First-principles data

Task: estimate the DFT (PBEsol) result for a single Rh atom adsorbed at the B step edge (triangular microfacet) of Hf(0001).
Answer: first-neighbour Hf distance at the step foot 2.46 angstrom and Hirshfeld local magnetic moment magnitude at the bottom of the step 0.00 μB